{"formula": "RbNa2RhH6", "sg": "P-3m1", "xc": "hybrid DFT (HSE06)", "calculated band-gap energy [eV]": 3.5}